Simulation summary

Within PBEsol on HSE06 geometries, a Sb-on-N substitution in 2H-AlN (charge +1, spin 1/2, about C3v symmetry, nucleus: Al with 3 N at 1.86 to 1.87 Å and 1 Sb at 2.39 Å, 2.39 Å from the atom with the most spin, mean of 3 alike) (remark: the isotropic part lacks core polarization) is found to have an isotropic ²⁷Al hyperfine coupling a of -4.61 MHz and an axial ²⁷Al hyperfine coupling b (A∥ = a + 2b) of 1.89 MHz.
Within r2SCAN on HSE06 geometries, Hf on Al's site next to interstitial O in alpha-Al2O3 in R-3c (charge 0, spin 1/2, about C1 symmetry, nucleus: Al with 7 O at 1.88 to 2.12 Å, 1.98 Å from the atom with the most spin) (remark: this charge is never the stable one; the isotropic part lacks core polarization) is found to have an isotropic ²⁷Al hyperfine coupling a of -22.2 MHz and an axial ²⁷Al hyperfine coupling b (A∥ = a + 2b) of -0.84 MHz.